* In2TeSe (R3m), 2D slab, 1-layer-thick film: r²SCAN+D3(BJ) (remark: doubtful) electron affinity 4.3 eV